DFT results

With PBE0-D3(BJ), we obtain for the gas-phase reaction AlH2(OtBu) → AlH + tBuOH (remark: not checked against measurements) a single-step enthalpy barrier at 298 K of 278.4 kJ mol⁻¹ and an entropy of activation at 298 K and 1 bar (one step) of 6 J/(mol K).

Calculations on the PdH + H⁺ dissociation channel of the isolated, rearranged PdH2⁺ ion with ωB97M-V//ωB97X-D3(BJ) (remark: not checked against measurements) yield an energy of dissociation at 0 K of 8.02 eV.

With RPBE + transition-state theory with a kT/h prefactor, we obtain for an O vacancy near the interface of SiO2 on Si(001) (model 2) (1.4 Å into the amorphous SiO2 from interface 1, total charge 0, reaction: Si-Si + H2O → Si-OH + H-Si) (remark: one path at one site in one model; not checked against measurements) a base-10 logarithm of the reverse rate constant (s⁻¹) including zero-point energy at 125 °C of -13.8 and a base-10 logarithm of the reverse rate constant (s⁻¹) including zero-point energy at 400 °C of -2.7.

With rev-vdW-DF2//r2SCAN+rVV10, we obtain for the reaction Ge2H6(g) → GeH3* + GeH3* (dissociative adsorption) at the two atoms of one dimer (bare Si and bare Si) on Si0.25Ge0.75(001)-2×1 with co-adsorbed H on surrounding sites (A = 2.51 nm² per surface cell) (remark: not checked against measurements; one random arrangement of the alloy; other bonds change too; the product isn't quite the equation's) an energy change on going from the separated reactants to the product of -1.21 eV.